HSE06+D3 run on tetragonal BaGeN2 [I-42d] finished: ΔH_f = -0.7 eV per atom
r²SCAN+rVV10 run on monoclinic Sn2Mg6NaK3O12 [C2/m] finished: ΔH_f = -2.4 eV per atom
r²SCAN+rVV10 run on cubic Sn2Ru8Ta3Sc3 [Pm-3m] finished: ΔH_f = -0.6 eV per atom
r2SCAN meta-GGA run on orthorhombic Au4HfSc [Cmmm] finished: ΔH_f = -0.8 eV per atom